First-principles data

reaction of the HF₂⁻ anion with Si(OH)F₂–OSiH₃ (model compound for SiO₂) that cleaves the Si–O linkage in water, 3 additional explicit H₂O, etchant at 1 mol L⁻¹, associative reaction path
functional: ωB97M-V/SMD//B3LYP-D4
remark: this method missed its lab check
electronic energy of the adduct (third intermediate) referenced to the infinitely separated reactants: -83.8 kJ/mol
E_elec rel. to isolated reactants (TS4, Si-O breaking): -72.0 kJ/mol
relative electronic energy of the product complex (separated reactants set to zero): -88.8 kJ/mol

Si-N bond scission by aqueous H₃PO₄ in Si(NHSiH₃)(NH₂)₂-NH₂ (a model cluster for Si3N4), 3 additional explicit H₂O, etchant at 1 mol L⁻¹, associative reaction path
functional: ωB97M-V/SMD//B3LYP-D4
remark: this method missed its lab check
electronic energy of the adduct (third intermediate) referenced to the infinitely separated reactants: -144.2 kJ/mol
electronic energy of the fourth transition state relative to the separated reactants (Si-O forms): -116.6 kJ/mol
ΔE_elec of adduct IM4 relative to the isolated reactants: -203.3 kJ/mol
E_el(TS5, Si–N cleavage) − E_el(separated reactants): -149.6 kJ/mol
relative electronic energy of the product complex (separated reactants set to zero): -196.3 kJ/mol